Calculated properties

1. H abstraction from one dmpd ligand, Ru(dmpd)2* → Ru(CH3C(CH2)CHC(CH2)CH2)(dmpd)* + H*, on CO-covered Ru(10-15) (5.9 nm⁻²), 1.69 nm² cell, dmpd: 2,4-dimethylpentadienyl: harmonic transition-state theory on r2SCAN+rVV10//rev-vdW-DF2 (remark: the same calculation in rev-vdW-DF2 missed its lab check on clean surfaces' barriers; may be too fast, as any rise to the separated fragments isn't counted) 200 °C forward rate constant, log10(k/s⁻¹) 10.6, 300 °C forward rate constant, log10(k/s⁻¹) 11.0, 400 °C forward rate constant, log10(k/s⁻¹) 11.3
2. elementary step Mo(C6H6)(CO)3(ads) → Mo(cyclo[CCHCHCHCHCH])(CO)3(ads) + H(ads) on Mo(110) precovered with 9.1 CO nm⁻², slab cell with a surface area of 1.75 nm²: harmonic transition-state theory on optB88-vdW//rev-vdW-DF2 (remark: the same calculation in rev-vdW-DF2 missed its lab check on clean surfaces' barriers; the barrier may be too high, as the path starts above the reactants' lowest state; may be too fast, as any rise to the separated fragments isn't counted) 200 °C forward rate constant, log10(k/s⁻¹) -16.2, 300 °C forward rate constant, log10(k/s⁻¹) -10.8, 400 °C forward rate constant, log10(k/s⁻¹) -7.1
3. reaction HCOOH* → HCO* + OH* on Rh(211) precovered with 1.7 hfac per nm², 1.78 nm² cell, hfac: hexafluoroacetylacetonate: harmonic transition-state theory on rev-vdW-DF2 (remark: this method missed its lab check on clean surfaces' barriers; the layer has a lower arrangement that the search missed; the search may have missed a lower arrangement of the layer) 200 °C forward rate constant, log10(k/s⁻¹) 4.8, 300 °C forward rate constant, log10(k/s⁻¹) 6.1, 400 °C forward rate constant, log10(k/s⁻¹) 7.1, lg(k_rev/s⁻¹) at 300 °C, site-normalised, unit coverages 1.3